Simulation summary

With PBE0-D3(BJ), we obtain for gaseous SnMe3Ph a dipole moment of 0.25 D, a HOMO energy of -7.08 eV, a calculated HOMO-LUMO gap of 6.72 eV, a zero-point energy of 520.5 kJ/mol, a standard entropy at 298 K of 491 J/(mol K) and a harmonic wavenumber of the strongest infrared band of 780 cm-1.
Calculations on gaseous Si(CH2SiMe3)F3 with PBE0-D3(BJ) yield a dipole moment of 2.96 D, a HOMO energy of -8.68 eV, a calculated HOMO-LUMO gap of 8.25 eV, a zero-point energy of 388.4 kJ/mol, a standard entropy at 298 K of 478 J/(mol K) and a harmonic wavenumber of the strongest infrared band of 860 cm-1.
Calculations on an isolated neutral Ag–I atom pair (lowest electronic state found, positive if the I end is positive) with scalar-relativistic r2SCAN yield a dipole moment (0.35 Å apart) of -2.98 D, a dipole moment (0.4 Å apart) of -3.37 D, a dipole moment (0.45 Å apart) of -3.69 D, a dipole moment (0.5 Å apart) of -0.28 D, a dipole moment (0.6 Å apart) of -0.25 D and a dipole moment (0.7 Å apart) of 0.71 D.
Calculations on an isolated neutral In–Tl atom pair (lowest electronic state found, positive if the Tl end is positive) with scalar-relativistic r2SCAN yield a dipole moment (1.5 Å apart) of 0.23 D, a dipole moment (1.6 Å apart) of 0.25 D, a dipole moment (1.8 Å apart) of 0.21 D, a dipole moment (2 Å apart) of 0.17 D, a dipole moment (2.2 Å apart) of 0.14 D and a dipole moment (2.4 Å apart) of 0.15 D.
With ωB97X-D3(BJ), we obtain for gaseous RhH(Me-amd)(SiH3)(CO) (Me-amd: N,N'-dimethylacetamidinate) a dipole moment of 4.15 D.
Calculations on gaseous TiF3(NH3) (name: amminetrifluorotitanium) with ωB97M-V without VV10//ωB97X-D3(BJ) yield a dipole moment of 5.06 D.
Calculations on gaseous SiF3(SMe) with PBE0-D3(BJ) yield a dipole moment of 2.55 D, a HOMO energy of -7.85 eV, a calculated HOMO-LUMO gap of 7.22 eV, a zero-point energy of 128.8 kJ/mol, a standard entropy at 298 K of 364 J/(mol K) and a harmonic wavenumber of the strongest infrared band of 861 cm-1.
With PBE0-D3(BJ), we obtain for gaseous Ni(CO)3(thf) (thf: tetrahydrofuran) a dipole moment of 4.76 D, a HOMO energy of -6.61 eV, a calculated HOMO-LUMO gap of 5.17 eV, a zero-point energy of 374.6 kJ/mol, a standard entropy at 298 K of 504 J/(mol K) and a harmonic wavenumber of the strongest infrared band of 2100 cm-1.
With PBE0-D3(BJ), we obtain for gaseous InMe3 a dipole moment of 0.01 D, a HOMO energy of -7.01 eV, a calculated HOMO-LUMO gap of 6.14 eV, a zero-point energy of 276.3 kJ/mol, a standard entropy at 298 K of 379 J/(mol K) and a harmonic wavenumber of the strongest infrared band of 732 cm-1.
With ωB97M-V without VV10//ωB97X-D3(BJ), we obtain for gaseous InH3(NCMe) (name: (acetonitrile)trihydridoindium) a dipole moment of 7.33 D.
With PBE0-D3(BJ), we obtain for gaseous Nb(NtBu)(NH2)3 a dipole moment of 0.72 D, a HOMO energy of -6.55 eV, a calculated HOMO-LUMO gap of 6.13 eV, a zero-point energy of 527.7 kJ/mol, a standard entropy at 298 K of 489 J/(mol K) and a harmonic wavenumber of the strongest infrared band of 1330 cm-1.
Calculations on gaseous SiH2I2 with ωB97X-D3(BJ) yield a dipole moment of 0.84 D.
With ωB97M-V without VV10//ωB97X-D3(BJ), we obtain for gaseous Zn(NMe2) (name: (dimethylamido)zinc) a dipole moment of 0.49 D.
Calculations on an isolated pair of neutral He and W atoms (lowest electronic state found, positive if the W end is positive) with scalar-relativistic r2SCAN yield a dipole moment (0.8 Å apart) of 1.19 D, a dipole moment (0.9 Å apart) of 1.02 D, a dipole moment (1 Å apart) of 0.87 D, a dipole moment (1.1 Å apart) of 0.41 D, a dipole moment (1.2 Å apart) of -0.04 D and a dipole moment (1.3 Å apart) of -0.49 D.
Calculations on an isolated neutral Xe–Pb atom pair (lowest electronic state found, positive if the Pb end is positive) with scalar-relativistic r2SCAN yield a dipole moment (2.6 Å apart) of -2.64 D, a dipole moment (2.8 Å apart) of -2.21 D, a dipole moment (3 Å apart) of -1.82 D and a dipole moment (3.25 Å apart) of -1.39 D.
Calculations on gaseous BH2(iPr) (name: isopropylborane) with ωB97M-V without VV10//ωB97X-D3(BJ) yield a dipole moment of 0.61 D.